DFT (r2SCAN) run on Ir₇Y₄Si₆ (space group No. 229) finished: elastic shear modulus = 108 GPa, Young's modulus (Y) = 268 GPa
DFT (r2SCAN) run on In₂Mg₅ (space group No. 72) finished: elastic shear modulus = 21 GPa, Young's modulus (Y) = 55 GPa